formula; space group; case; method; remark; result
free pair of neutral neon and vanadium atoms; -; lowest electronic state found, relative to the separate atoms; scalar-relativistic MP2; not checked against measurements; pair interaction energy at an interatomic distance of 2.6 Å 0.108 eV
a-InGaZnO4 (cooling rate 3 K/ps); -; "Ga atom (bonded to 4 O; 3.91 Å from the defect) at an O vacancy holding one H (charge -1; as H on metal; the missing O was bonded to 1 In and 2 Ga; nearest metals Ga at 1.6 Å, In at 1.6 Å, Ga at 2.2 Å, In at 3.1 Å and Ga at 3.6 Å)"; r2SCAN; "such values missed their lab check; a learned potential made the glass; metals trap two of the electrons, and in HSE06 such forms are almost never as stable as charge +1"; "⁷¹Ga quadrupole coupling constant (C_Q) 26.1 MHz; EFG asymmetry parameter η 0.28"
gas-phase dissociative ionization e⁻ + SnCl2(NMe2) → SnCl(NMe2) + Cl⁺ + 2 e⁻; -; -; B2GP-PLYP-D3(BJ)//ωB97X-D3(BJ); not checked against measurements; thermochemical threshold Eth(0 K) 14.98 eV
Ru(PF2) adsorbed on the Ru(0001) surface; -; -; RPBE//rev-vdW-DF2; the same calculation in rev-vdW-DF2 missed its lab check; ΔEf [Ru(s), HF(g), PH3(g), H2(g) reference] -0.71 eV
amorphous Ga-Zn-O with Ga:Zn = 5:1; -; "O atom (bonded to 3 Ga; 3.54 Å from the defect) at an O vacancy (charge 0; the missing O was bonded to 3 Ga; nearest metals Ga at 1.4 Å, Ga at 1.5 Å, Ga at 2.1 Å, Ga at 3.2 Å and Ga at 3.3 Å)"; r2SCAN; "such values missed their lab check; a learned potential made the glass"; "¹⁷O NMR quadrupolar coupling parameter C_Q 4.40 MHz; EFG asymmetry parameter η 0.64"
ZrO2; P42/nmc; interstitial H, with the pure elements as reservoirs; rev-vdW-DF2 with HSE06 band edges; not checked against measurements; "defect formation energy at mid-gap 0.60 eV; lowest-formation-energy charge state at midgap 1 e"
Si(111) bearing one H per top Si atom, following adsorption of 5.2 H per nm²; -; removal of one surface atom as SiH2(g), 1.15 nm² cell; rev-vdW-DF2//r2SCAN+rVV10; "not checked against measurements; a rebuilt layer, which a real surface needn't reach; an upper bound"; E_rem, lowest value among the sites found, any ligands sourced from the surface 2.78 eV
reaction Cu(P(CH3)3)(acac)* → Cu(CH3C(O)CHC(CH2)O)(P(CH3)3)* + H* on Al-terminated θ-CuAl2(001); -; acac: acetylacetonate; harmonic transition-state theory on optB88-vdW//rev-vdW-DF2; "the same calculation in rev-vdW-DF2 missed its lab check on barriers; a bond is so stretched that an adsorbate may be little more than its pieces; a reactant or product has no intact minimum"; "base-10 logarithm of the forward reaction rate constant in s⁻¹ at 200 °C -4.1; base-10 logarithm of the forward reaction rate constant in s⁻¹ at 300 °C -1.1; base-10 logarithm of the forward reaction rate constant in s⁻¹ at 400 °C 1.1"
titanium–oxygen bond rupture by the combined action of HF and H3O⁺ in water for the Ti(OH)3–OSi(OH)3 cluster representing titanium silicate; -; 3 further explicit waters, etchant at 1 mol/L, its parts already together, a path on which the metal first binds the new group; r2SCAN-D4/SMD//B3LYP-D4; "this method missed its lab check; the change with temperature is unreliable; the metal has fewer neighbors than in many solids, so may react far more easily than its film; the metal may hold too few waters; ωB97M-V's barriers on metals are below measured ones; forms with a further bridge, which can be much lower, were left out"; lg(k/s⁻¹) per bond from Eyring theory at 80 °C and c(preassociated etchant) = 1 mol/L 8.1
a-SiO2 (F coverage: 4.1 nm⁻²); -; reaction RuO4 → RuO4 (which only trades O with the surface, and is left with no bond to it), 1.45 nm² cell, gas at 10 Pa; transition-state theory on r2SCAN+rVV10; "this method missed its lab check on sticking probabilities; a product has no bond to the surface, and might desorb; one patch of a glass that a learned potential made; other bonds change too; the slab has a lower form; with estimated vibrations"; decadic logarithm of the reverse reaction rate constant, k in s⁻¹, at 250 °C -8.0
AlN(0001) surface terminated by NH2 on three quarters of the top Al and by NH3 on the remaining quarter; -; reaction Mo(PhEt)2 → Mo(PhEt)* + PhEt (Mo(PhEt)2 = bis(ethylbenzene)molybdenum), 1.00 nm² cell; rev-vdW-DF2//r2SCAN+rVV10; "r2SCAN+rVV10 missed its lab check on barriers; a lower path may exist; from a constrained structure, not a true saddle; the polar slab has an unscreened field"; barrier height measured from the adsorbed state 1.45 eV
the gas-phase dissociative electron attachment e⁻ + Me2O → OCH3 + CH3⁻; -; parent molecule: dimethyl ether; ωB97M-V//ωB97X-D3(BJ); not checked against measurements; thermochemical threshold Eth(0 K) 3.43 eV